DFT results

Formula  Space group  System  Method  N(E) within ~0.4 eV of E$_{F}$ [states/eV per atom]
Ca8BiSb5  I-4  Sn substituting for Sb (site 1 of 2), 1 in 10  DFT (PBEsol)  0.537